Compound & Space group & Method & Slope of ω(P) for the highest-energy phonon [cm-1/GPa] & Mode gamma of the highest-energy phonon & Smallest Gruneisen parameter of phonon modes at 50 cm-1 and above & Incompressibility [GPa] & experiment \\
\hline
Al2SiTe & I-42d, No. 122 & r²SCAN+rVV10 & 8.9 & 1.12 & -1.6 & 60 & - \\
AlB2-type VB2 & P6/mmm, No. 191 & r2SCAN meta-GGA & 4.3 & 1.34 & 0.93 & 292 & bulk modulus = 322 GPa \\